[r²SCAN] CeRu3B2 (P6/mmm): states at the Fermi level = 0.65 per eV per atom
[r²SCAN] Ti2Cr4C3As3 (C2/c): volume = 12 Å³ per atom
[HSE06] NaLaNiWO6 (P2_1/m): computed band gap = 4.5 eV
[r²SCAN] Ba2ScO4 (I4/mmm): Curie temperature = 194 K, mean field temperature = 281 K, Curie Weiss temperature = 277 K, magnon bandwidth = 975 meV
[r2SCAN+rVV10] K2MnSe2 (Ibam): bulk over shear modulus = 2.47, longitudinal sound speed = 3.49 km/s, transverse sound speed = 1.79 km/s, mean sound speed = 2.01 km/s, Debye temperature = 194 K, minimum lattice thermal conductivity = 0.41 W/(m K)
[r²SCAN] BaSr4Zn2 (Cmmm): mean Bader basin volume (Ba) = 41.6 Å³, mean Bader basin volume (Sr) = 34.1 Å³, mean Bader basin volume (Zn) = 49.7 Å³
[r2SCAN+rVV10] Rb2Te2 (P-62m): mean Bader basin volume (Rb) = 31.7 Å³, mean Bader basin volume (Te) = 55.9 Å³
[r2SCAN+rVV10] BaSr5As4 (C2/m): volume = 33 Å³ per atom
[r²SCAN] CePaO4 (R-3m): energy of formation = -4.0 eV per atom
[r²SCAN] HfGaAl6 (Cmmm): nearest neighbours (Al–Al) = 2.60 Å, nearest neighbours (Ga–Al) = 2.75 Å, nearest neighbours (Hf–Al) = 2.78 Å
[r²SCAN] SrLaZn4 (Pmmm): computed band gap = 0.0 eV
[r2SCAN+rVV10] C2H6AlCl3Se (Pbcm): energy above hull = 36 meV/atom, cohesive energy = 3.75 eV/atom, density = 2.04 g/cm³